Calculated properties

When Ba3Rh5Ir (space group #164) is calculated with DFT (r2SCAN), the net magnetic moment is 0.2 μB/atom. We ran DFT-PBE on NiPd3 (space group #139) and found that its net magnetic moment is 0.5 μB/atom. When TiB (space group #63) is calculated with DFT (r2SCAN), the net magnetic moment is 0.0 μB/atom. When Ti2NiBeP2 (space group #31) is calculated with DFT (r2SCAN), the net magnetic moment is 0.0 μB/atom. When Na2SrCo(PO4)2 (space group #14) is calculated with r²SCAN+U (remark: the magnetic order is undecided), the net magnetic moment is 0.0 μB/atom. When LaAc2MnO (space group #123) is calculated with DFT (r2SCAN) (remark: the magnetic order is undecided), the net magnetic moment is 0.8 μB/atom. We ran DFT (r2SCAN) on Cs2Pb2S3 (space group #155) and found that its net magnetic moment is 0.0 μB/atom. When Rb2Cu2TiS4 (space group #132) is calculated with DFT-PBE, the net magnetic moment is 0.0 μB/atom. When Cs2YSb2 (space group #71) is calculated with DFT (r2SCAN), the net magnetic moment is 0.0 μB/atom. We ran r²SCAN+rVV10 on LiH6AsO6 (space group #143) and found that its net magnetic moment is 0.0 μB/atom. When Rb2K4O3 (space group #164) is calculated with DFT (r2SCAN), the net magnetic moment is 0.0 μB/atom. When TiVC2 (space group #194) is calculated with DFT (r2SCAN), the net magnetic moment is 0.2 μB/atom. When Gd2CuBi2 (space group #186) is calculated with DFT (r2SCAN) (remark: the magnetic order is undecided), the net magnetic moment is 2.9 μB/atom. We ran hybrid DFT (HSE06) on Cs2Co2O5 (space group #166) and found that its net magnetic moment is 0.0 μB/atom. When CdAl4S7 (space group C2) is calculated with r²SCANh, the net magnetic moment is 0.0 μB/atom. When GaZrTe (space group #164) is calculated with r²SCAN+rVV10, the net magnetic moment is 0.0 μB/atom. We ran DFT (r2SCAN) on Li4PtZnGe2 (space group #160) and found that its net magnetic moment is 0.0 μB/atom. When LuThBi (space group I4/mmm) is calculated with r²SCAN+rVV10, the net magnetic moment is 0.0 μB/atom. When Ag2BaSiSe4 (space group #121) is calculated with r²SCAN+rVV10, the net magnetic moment is 0.0 μB/atom. We ran DFT (r2SCAN) on Tm4Rh3IrH6 (space group #229) (remark: 4f moments left out) and found that its net magnetic moment is 0.0 μB/atom. When Ba2RhNbO6 (space group #225) is calculated with r²SCANh, the net magnetic moment is 0.0 μB/atom. We ran hybrid DFT (HSE06) on CaZn2P2 (space group #164) and found that its net magnetic moment is 0.0 μB/atom. When Cs2NiFeO4 (space group P2221) is calculated with r²SCAN+U, the net magnetic moment is 0.0 μB/atom. We ran DFT (r2SCAN) on Ba2CrTaO6 (space group #225) and found that its net magnetic moment is 0.0 μB/atom. When AgInTe2 (space group #164) is calculated with DFT (r2SCAN), the net magnetic moment is 0.0 μB/atom. We ran r²SCAN+D4 on RhTeI (space group #12) and found that its net magnetic moment is 0.0 μB/atom. We ran DFT (r2SCAN) on Rb2UTcO6 (space group #225) and found that its net magnetic moment is 0.0 μB/atom. We ran DFT (r2SCAN) on RbPO3 (space group Pnma) and found that its net magnetic moment is 0.0 μB/atom. When (H3O)2NaAl3F12 (space group P63/mmc) is calculated with r²SCAN+rVV10, the net magnetic moment is 0.0 μB/atom. When Mn3Ir4 (space group I4/mmm) is calculated with DFT (r2SCAN), the net magnetic moment is 0.0 μB/atom. When CsLiP2O6 (space group P1) is calculated with DFT (r2SCAN), the net magnetic moment is 0.0 μB/atom. We ran DFT-PBE on Pb3I5Cl (space group #2) and found that its net magnetic moment is 0.0 μB/atom.